DFT results

[DFT (PBEsol)] Ga2NSb (P3m1), under 5 GPa: atomic volume = 17 A^3/atom
[DFT (PBEsol)] Rb4Al5In (Imm2), -1% biaxial strain in the (001) plane: atomic volume = 32 A^3/atom